We ran r2SCAN on an O atom (bonded to 2 In, 1 Ga and 1 Zn; 2.90 Å from the defect) at an O vacancy (charge 0; the missing O was bonded to 2 In and 1 Ga; nearest metals Ga at 1.7 Å, In at 1.9 Å, In at 2.7 Å, In at 3.5 Å and In at 3.6 Å) in am-InGaZnO₄ (remark: not checked against measurements; a learned potential made the glass; with the core hole its sign may differ) and found that its initial-state contribution to the O 1s binding energy shift from the average over O atoms in the defect-free film is -0.06 eV and its defect-induced initial-state shift in the O 1s binding energy of the same atom is -0.07 eV.
When an O atom (bonded to 4 Zn; 3.08 Å from the defect) at an O vacancy holding one H (charge +1; as H on metal; the missing O was bonded to 1 Ga and 3 Zn; nearest metals Zn at 1.8 Å, Zn at 1.9 Å, Zn at 2.3 Å, Ga at 2.8 Å and Zn at 3.3 Å) in amorphous multicomponent oxide with In, Ga and Zn cations in a mole ratio of 1:3:6 is calculated with r2SCAN (remark: not checked against measurements; a learned potential made the glass; without the cell's charged background, about 0.2 eV higher per unit of positive charge; with the core hole its sign may differ), the initial-state contribution to the O 1s binding energy shift from the average over O atoms in the defect-free film is -0.14 eV and the defect-induced initial-state shift in the O 1s binding energy of the same atom is 0.18 eV.
When an O atom (bonded to 1 In, 1 Ga and 1 Zn; 2.63 Å from the defect) at an O vacancy holding one H (charge +1; as H on metal; the missing O was bonded to 1 In, 2 Ga and 1 Zn; nearest metals Ga at 1.8 Å, Zn at 2.0 Å, Ga at 2.3 Å, In at 2.6 Å and In at 3.3 Å) in amorphous In-Ga-Zn oxide (In:Ga:Zn = 2:1:3) is calculated with r2SCAN (remark: not checked against measurements; a learned potential made the glass; without the cell's charged background, about 0.2 eV higher per unit of positive charge; with the core hole its sign may differ), the initial-state contribution to the O 1s binding energy shift from the average over O atoms in the defect-free film is -0.08 eV and the defect-induced initial-state shift in the O 1s binding energy of the same atom is 0.17 eV.
When an O atom (bonded to 2 In and 2 Zn; 3.05 Å from the defect) at interstitial H (charge -1; as H on metal; nearest metals Zn at 1.7 Å, Zn at 1.8 Å, Zn at 2.7 Å, Zn at 3.1 Å and Zn at 3.2 Å) in amorphous In-Ga-Zn oxide (In:Ga:Zn = 5:1:6) is calculated with r2SCAN (remark: not checked against measurements; a learned potential made the glass; usually not the lowest form at this charge; without the cell's charged background, about 0.2 eV higher per unit of positive charge; with the core hole its sign may differ), the initial-state contribution to the O 1s binding energy shift from the average over O atoms in the defect-free film is -0.10 eV and the defect-induced initial-state shift in the O 1s binding energy of the same atom is -0.01 eV.
We ran r2SCAN on an O atom (bonded to 3 In and 1 Zn; 2.93 Å from the defect) at interstitial H (charge -1; as a hydroxyl; nearest metals Zn at 2.4 Å, In at 2.5 Å, In at 2.6 Å, In at 2.9 Å and In at 3.1 Å) in amorphous multicomponent oxide with In, Ga and Zn cations in a mole ratio of 5:1:3 (remark: not checked against measurements; a learned potential made the glass; it may ionize in a larger cell; metals trap two of the electrons, and in HSE06 such forms are almost never as stable as charge +1; includes a lasting rearrangement of the glass; without the cell's charged background, about 0.2 eV higher per unit of positive charge; with the core hole its sign may differ) and found that its initial-state contribution to the O 1s binding energy shift from the average over O atoms in the defect-free film is -0.03 eV and its defect-induced initial-state shift in the O 1s binding energy of the same atom is 0.03 eV.
We ran r2SCAN on an O atom (bonded to 2 In and 2 Zn; 2.93 Å from the defect) at an O vacancy (charge 0; the missing O was bonded to 4 In; nearest metals In at 1.7 Å, In at 2.1 Å, In at 2.2 Å, In at 2.4 Å and Ga at 3.4 Å) in amorphous In-Ga-Zn oxide (In:Ga:Zn = 3:1:2) (remark: not checked against measurements; a learned potential made the glass; includes a lasting rearrangement of the glass; with the core hole its sign may differ) and found that its initial-state contribution to the O 1s binding energy shift from the average over O atoms in the defect-free film is 0.02 eV and its defect-induced initial-state shift in the O 1s binding energy of the same atom is -0.31 eV.
We ran r2SCAN on an O atom (bonded to 2 In, 1 Ga and 1 Zn; 2.96 Å from the defect) at interstitial H (charge -1; as a hydroxyl; nearest metals Ga at 2.3 Å, In at 2.4 Å, Ga at 2.6 Å, Zn at 2.6 Å and In at 2.6 Å) in amorphous multicomponent oxide with In, Ga and Zn cations in a mole ratio of 1:2:1 (remark: not checked against measurements; a learned potential made the glass; metals trap two of the electrons, and in HSE06 such forms are almost never as stable as charge +1; includes a lasting rearrangement of the glass; without the cell's charged background, about 0.2 eV higher per unit of positive charge; with the core hole its sign may differ) and found that its initial-state contribution to the O 1s binding energy shift from the average over O atoms in the defect-free film is 0.12 eV and its defect-induced initial-state shift in the O 1s binding energy of the same atom is 0.45 eV.
When an O atom (bonded to 1 In, 1 Ga and 2 Zn; 3.21 Å from the defect) at interstitial H (charge +1; as a hydroxyl; nearest metals Zn at 2.4 Å, In at 2.4 Å, Zn at 2.5 Å, Zn at 2.7 Å and Zn at 2.7 Å) in amorphous multicomponent oxide with In, Ga and Zn cations in a mole ratio of 1:3:2 is calculated with r2SCAN (remark: not checked against measurements; a learned potential made the glass; without the cell's charged background, about 0.2 eV higher per unit of positive charge; with the core hole its sign may differ), the initial-state contribution to the O 1s binding energy shift from the average over O atoms in the defect-free film is 0.15 eV and the defect-induced initial-state shift in the O 1s binding energy of the same atom is 0.33 eV.
We ran r2SCAN on an O atom (bonded to 2 In and 1 Ga; 3.59 Å from the defect) at interstitial H (charge +1; as a hydroxyl; nearest metals Ga at 2.4 Å, Zn at 2.6 Å, In at 2.7 Å, Ga at 2.8 Å and In at 2.9 Å) in amorphous multicomponent oxide with In, Ga and Zn cations in a mole ratio of 2:2:1 (remark: not checked against measurements; a learned potential made the glass; without the cell's charged background, about 0.2 eV higher per unit of positive charge; with the core hole its sign may differ) and found that its initial-state contribution to the O 1s binding energy shift from the average over O atoms in the defect-free film is -0.04 eV and its defect-induced initial-state shift in the O 1s binding energy of the same atom is 0.15 eV.
We ran r2SCAN on an O atom (bonded to 3 In; 2.37 Å from the defect) at interstitial H (charge +1; as a hydroxyl; nearest metals In at 2.6 Å, In at 2.7 Å, Zn at 2.9 Å, In at 3.2 Å and In at 3.3 Å) in amorphous multicomponent oxide with In, Ga and Zn cations in a mole ratio of 4:2:3 (remark: not checked against measurements; a learned potential made the glass; without the cell's charged background, about 0.2 eV higher per unit of positive charge; with the core hole its sign may differ) and found that its initial-state contribution to the O 1s binding energy shift from the average over O atoms in the defect-free film is 0.28 eV and its defect-induced initial-state shift in the O 1s binding energy of the same atom is 0.12 eV.
We ran r2SCAN on an O atom (neighbours Ga at 1.84 Å (which has 4 O), Ga at 1.87 Å (4 O), Ga at 2.01 Å (5 O)) in am-Ga₂O₃ (pristine structure from quench run 4) (remark: not checked against measurements; a learned potential made the glass) and found that its initial-state contribution to the O 1s binding energy shift from the average over O atoms in the defect-free film is 0.14 eV.
We ran r2SCAN on an O atom (bonded to 1 In and 2 Ga; to 2 In and 2 Ga without the defect; 2.98 Å from the defect) at interstitial H (charge -1; as a hydroxyl; nearest metals In at 2.7 Å, In at 2.7 Å, In at 2.7 Å, Ga at 2.8 Å and In at 3.2 Å) in amorphous indium gallium oxide with an atomic In:Ga ratio of 3:1 (remark: not checked against measurements; a learned potential made the glass; metals trap two of the electrons, and in HSE06 such forms are almost never as stable as charge +1; includes a lasting rearrangement of the glass; without the cell's charged background, about 0.2 eV higher per unit of positive charge; with the core hole its sign may differ) and found that its initial-state contribution to the O 1s binding energy shift from the average over O atoms in the defect-free film is 0.40 eV and its defect-induced initial-state shift in the O 1s binding energy of the same atom is -0.06 eV.
We ran r2SCAN on an O atom (bonded to 4 In; 2.92 Å from the defect) at an O vacancy holding one H (charge -1; as H on metal; the missing O was bonded to 3 In and 1 Zn; nearest metals Ga at 1.7 Å, In at 1.7 Å, In at 2.5 Å, In at 2.9 Å and Zn at 3.2 Å) in amorphous multicomponent oxide with In, Ga and Zn cations in a mole ratio of 4:1:1 (remark: not checked against measurements; a learned potential made the glass; metals trap two of the electrons, and in HSE06 such forms are almost never as stable as charge +1; without the cell's charged background, about 0.2 eV higher per unit of positive charge; with the core hole its sign may differ) and found that its initial-state contribution to the O 1s binding energy shift from the average over O atoms in the defect-free film is 0.17 eV and its defect-induced initial-state shift in the O 1s binding energy of the same atom is -0.01 eV.
When an O atom (bonded to 2 Ga and 1 Zn; to 2 Ga and 2 Zn without the defect; 2.45 Å from the defect) at an O vacancy holding one H (charge +1; as H on metal; the missing O was bonded to 1 Ga and 3 Zn; nearest metals Ga at 1.8 Å, Zn at 1.9 Å, Zn at 2.4 Å, Zn at 3.0 Å and Zn at 3.2 Å) in amorphous Ga-Zn oxide (Ga:Zn = 1:2) is calculated with r2SCAN (remark: not checked against measurements; a learned potential made the glass; without the cell's charged background, about 0.2 eV higher per unit of positive charge; with the core hole its sign may differ), the initial-state contribution to the O 1s binding energy shift from the average over O atoms in the defect-free film is -0.23 eV and the defect-induced initial-state shift in the O 1s binding energy of the same atom is -0.08 eV.
When an O atom (bonded to 4 In; 3.37 Å from the defect) at interstitial H (charge -1; as H on metal; nearest metals Zn at 1.6 Å, In at 1.9 Å, Zn at 2.4 Å, Zn at 2.7 Å and In at 2.8 Å) in amorphous In-Zn oxide (In:Zn = 1:1) is calculated with r2SCAN (remark: not checked against measurements; a learned potential made the glass; usually not the lowest form at this charge; without the cell's charged background, about 0.2 eV higher per unit of positive charge; with the core hole its sign may differ), the initial-state contribution to the O 1s binding energy shift from the average over O atoms in the defect-free film is -0.34 eV and the defect-induced initial-state shift in the O 1s binding energy of the same atom is -0.10 eV.
We ran r2SCAN on an O atom (bonded to 4 Zn; 3.38 Å from the defect) at interstitial H (charge +1; as a hydroxyl; nearest metals Ga at 2.3 Å, Zn at 2.6 Å, Ga at 2.7 Å, Zn at 2.9 Å and Zn at 3.1 Å) in amorphous Ga-Zn oxide (Ga:Zn = 1:5) (remark: not checked against measurements; a learned potential made the glass; without the cell's charged background, about 0.2 eV higher per unit of positive charge; with the core hole its sign may differ) and found that its initial-state contribution to the O 1s binding energy shift from the average over O atoms in the defect-free film is 0.09 eV and its defect-induced initial-state shift in the O 1s binding energy of the same atom is 0.08 eV.